| Crystal | Space group | Functional | Magnitude of the Sr quadrupole coupling constant [MHz] | Highest NQR transition frequency for Sr [MHz] |
|---|---|---|---|---|
| barium strontium bismuth oxide (Ba3SrBiO6) | R-3 | r²SCAN | 77.5 | 12.9 |